First-principles data

copper chromite (CuCr2O4) (I41/amd), element: Cu by PBEsol+U+V (U and V by linear response) -> highest PBEsol+U+V on-site magnetic moment 2.49 Bohr magnetons